C (space group Fd-3m), substitutional Pd, charge state -1, 3 unpaired electrons, free-carrier scattering neglected / r2SCAN + T-matrix and Boltzmann transport (remark: this method missed its lab check on dopants that give free carriers; leaves out scattering by the defect's spin or reorientation) / defect density threshold for 10% suppression of κph at T = 300 K 1.4e+18 per cm³ / defect density threshold for 50% suppression of κph at T = 300 K 2e+19 per cm³